Calculated properties

1. hexagonal NbSi$_2$ (P6$_2$22), K dissolved, chemical-potential range limited by precipitation of the pure elements or by vacancies forming spontaneously, without other compounds as competing phases: PBEsol on r²SCAN geometries (remark: the same calculation in r2SCAN missed its lab check) equilibrium activation energy for diffusion by the Si vacancy mechanism, relative to its most stable site (Nb-rich limit) 2.08 eV, Q (V_Si mechanism, equilibrium, Si-rich, from the most stable site) 4.50 eV
2. orthorhombic ZrSi$_2$ (Cmcm), Ga dissolved, chemical-potential range limited by precipitation of the pure elements or by vacancies forming spontaneously, without other compounds as competing phases: r2SCAN (remark: this method missed its lab check) equilibrium activation energy for diffusion by the Si vacancy mechanism, relative to its most stable site (Zr-rich limit) 1.42 eV, Q (V_Si mechanism, equilibrium, Si-rich, from the most stable site) 2.22 eV
3. TiSi2 (Cmcm), dissolved Be, rich limits set by the pure elements or spontaneous vacancies, ignoring other compounds: r2SCAN (remark: this method missed its lab check) equilibrium activation energy for diffusion by the Si vacancy mechanism, relative to its most stable site (Ti-rich limit) 1.43 eV, Q (V_Si mechanism, equilibrium, Si-rich, from the most stable site) 2.13 eV
4. cubic CoSi$_2$ (Fm-3m), Cd dissolved, chemical-potential range limited by precipitation of the pure elements or by vacancies forming spontaneously, without other compounds as competing phases: optB86b-vdW on r²SCAN geometries (remark: the same calculation in r2SCAN missed its lab check; this route is in doubt) equilibrium activation energy for diffusion by the Si vacancy mechanism, relative to its most stable site (Co-rich limit) 2.29 eV, Q (V_Si mechanism, equilibrium, Si-rich, from the most stable site) 2.96 eV
5. orthorhombic RhSi (Pnma), Sb dissolved, chemical-potential range limited by precipitation of the pure elements or by vacancies forming spontaneously, without other compounds as competing phases: RPBE on r²SCAN geometries (remark: the same calculation in r2SCAN missed its lab check) equilibrium activation energy for diffusion by the Si vacancy mechanism, relative to its most stable site (Rh-rich limit) 2.25 eV, Q (V_Si mechanism, equilibrium, Si-rich, from the most stable site) 3.83 eV